Calculated properties

At the PBE0-D3(BJ)//ωB97X-D3(BJ) level, the gas-phase reaction Al(CH3CH(CH3)O)(CH3)2 + Si(OH)2(OSiH3)2 → Al(OSi(OH)(OSiH3)2)(CH3)2 + CH3CH(CH3)OH (second reactant: a molecular model of a geminal silanol; surface modeled: silica) (remark: not checked against measurements; the pair has a much lower bound form, so the molecule may stay on the site instead; the new group bends back onto the metal, which a surface may not allow) shows a ΔH<sub>r</sub>(T = 298 K) of -41.5 kJ mol⁻¹. At the r²SCAN ΔSCF on r²SCAN+rVV10 geometries level, a Cl atom (bonded to 2 Hf of the surface) of reacted SiMe2Cl2 (split into C2H6ClSi (on Hf and O) and Cl (on Hf)) on bare monoclinic-phase HfO<sub>2</sub> (-111) substrate (coverage 0.76 per nm²) (remark: not checked against measurements; other products may be lower) shows a core-level Cl 2p3/2 binding-energy shift (relative to Cl bonded to Si in gaseous SiMe2Cl2) of -2.25 eV, an initial-state part of the Cl 2p3/2 shift (relative to Cl bonded to Si in gaseous SiMe2Cl2) of -0.57 eV and a final-state (screening) part of the Cl 2p3/2 shift (relative to Cl bonded to Si in gaseous SiMe2Cl2) of -1.68 eV. According to r²SCAN ΔSCF on r²SCAN+rVV10 geometries, a C atom (bonded to 3 H and Si; one of 3 alike) of intact adsorbed SiMe3(OH) on clean (110) surface of molybdenum (coverage 0.89 per nm²) (remark: not checked against measurements) has a core-level C 1s binding-energy shift (relative to C bonded to 3 H and Si in gaseous SiMe3(OH), after adding the adsorbate-free surface's work function) of -0.85 eV, an initial-state part of the C 1s shift (relative to C bonded to 3 H and Si in gaseous SiMe3(OH), after adding the adsorbate-free surface's work function) of 1.15 eV and a final-state (screening) part of the C 1s shift (relative to C bonded to 3 H and Si in gaseous SiMe3(OH), after adding the adsorbate-free surface's work function) of -2.00 eV. According to TASK on r²SCAN geometries, Zn<sub>2</sub>SnO<sub>4</sub> (P<sub>4122</sub>) with 12.5% of the Zn sites occupied by Si (3.1×10²¹ cm⁻³) (periodic array of neutral dopants, site beside 4 O, at the undoped r2SCAN lattice, site symmetry 1, no spin-orbit coupling) (remark: not checked against measurements; the host is distorted throughout the cell) has a valence band edge shift due to doping (lowest split component) of -0.490 eV, a spectral weight carried by the lowest component of the split valence band maximum of 11 %, a shift caused by doping in the second lowest of the levels split from the top of the valence band of -0.018 eV, a share of the valence-band-edge spectral weight in the second-lowest split level of 18 %, a change on doping of the energy of the third-lowest level split off the valence band edge of 0.138 eV and a spectral weight of the third-lowest VBM-derived level of 28 %. At the RPBE//r²SCAN+rVV10 level, the reaction PHC(CH3)3* → PH* + H* + CH2C(CH3)2(g) (β-hydride elimination; the group's β H atom goes to a surface As atom that is bonded to its site) at two bonded surface atoms (Al-PHC(CH3)3 and As-H) on otherwise uncovered (110) surface of AlAs (1.36 nm² cell) (remark: not checked against measurements) shows a reaction energy including product desorption of 2.05 eV, a reaction energy ΔE before by-product desorption, products adsorbed of 2.45 eV and a desorption energy of the gaseous product of -0.40 eV. According to ωB97M-V with measured sublimation enthalpies and rev-vdW-DF2's formation energy of the solid, the reaction 2 [AlH(CH3)2]2(g) + 1/4 [CuCl]4(g) → CuAl(s) + 2 Al(CH3)3(g) + Al(CH3)2Cl(g) + 2 H2(g) (remark: this method missed its lab check) has a ΔH<sub>r</sub> at 298 K of -0.38 eV. At the DFT-r2SCAN level, InAs (space group F-43m) doped with 2.8×10²⁰ cm⁻³ Hg occupying 1.56% of the In sublattice (periodic array of neutral dopants, at the undoped r2SCAN+rVV10 lattice) (remark: not checked against measurements) shows a mean Δa/a<sub>0</sub> (free cell) of -0.009 %, a fractional lattice constant change divided by dopant number density of -0.33 Å^3 and a calculated strain-only band gap change ΔE<sub>g</sub> on doping of 0.001 eV. According to detailed balance with unit sticking on r²SCAN+rVV10//rev-vdW-DF2, SiHF<sub>3</sub>* on Rh(100) (remark: the same calculation in rev-vdW-DF2 missed its lab check on binding energies; some starts fell apart, so it may be short-lived) has a log10 of the thermal desorption rate constant k<sub>des</sub> in s⁻¹ at 200 °C of 12.0, a log10 of the thermal desorption rate constant k<sub>des</sub> in s⁻¹ at 300 °C of 12.4 and a log10 of the thermal desorption rate constant k<sub>des</sub> in s⁻¹ at 400 °C of 12.7.